First-principles data

According to LAK on r2SCAN geometries, a Zn atom (bonded to 4 O; 3.19 Å from the defect) at interstitial H (charge -1; as H on metal; nearest metals In at 1.8 Å, In at 2.8 Å, Ga at 3.0 Å, Zn at 3.2 Å and In at 3.3 Å) in amorphous InGaZnO4 of low density (5.24 g/cm³) (remark: such values missed their lab check; a learned potential made the glass; usually not the lowest form at this charge; includes a lasting rearrangement of the glass) has a quadrupole coupling C_Q of ⁶⁷Zn of 31.2 MHz.